| compound | symmetry | system | method | remark | result | experiment |
|---|---|---|---|---|---|---|
| InAl3O6 | R3 | N substituting for O (4-fold site), 8.33% N | mBJ | - | calculated HOMO-LUMO gap 3.053 eV | - |
| ordered Rb0.5K0.5CuO2 | Amm2, orthorhombic | - | PBEsol | doubtful | static ε_r 6.7 | - |
| Ga3Al2PAs4 | R3m | (11-20) surface, 6.0 Å film | PBE | - | surface energy γ 0.69 J/m^2 | - |
| RbKBaSr5 | Amm2 | - | PBEsol | - | electronic DOS in a window of about ±0.4 eV centered on the Fermi energy 1.244 states/eV per atom; alloy formation enthalpy from the P-6m2 parent compounds RbKBa6 and RbKSr6 1.255 meV per atom | - |
| Sr2HfTiO6 | I4/m | (100) surface, 8.5 Å film | PBE | - | EA 3.05 eV | - |
| CsCl-type ThP | - | - | r2SCAN | - | ν_H 0.338; longitudinal wave velocity of the polycrystalline aggregate 4.095 km/s; S-wave velocity of the polycrystalline material 2.025 km/s; θ_D from the mean sound velocity 239.6 K | - |
| ordered In0.5Al0.5P0.5Sb0.125As0.375 | Cm, monoclinic | - | PBEsol | - | enthalpy of formation -0.28 eV per atom | - |
| CaH4CdO4 | P2/m | - | PBE+D3(BJ) | - | enthalpy of formation -1.52 eV per atom | - |
| CdZnSe2 | Pmc21 | (010) surface, 7.2 Å film | r2SCAN | - | EA 3.84 eV | - |
| wurtzite CdTe | P63mc, hexagonal | (10-10) surface plane, 15.8-Å-thick slab | PBEsol | - | EA 4.15 eV | CdTe (F-43m): electron affinity 4.4 eV (approximate value) |
| AlGa4InN6 | Cm, monoclinic | (010) surface plane, 9.8-Å-thick slab | PBE0@PBE | - | calculated bandgap energy 3.58 eV | - |
| SnGe2S4O2 | P1, triclinic | - | r2SCAN | - | hole effective mass m_h* harmonically averaged over directions 0.909 m₀; alloy formation enthalpy from the C2 parent compounds SnGe2O6 and SnGe2S6 36.09 meV per atom | - |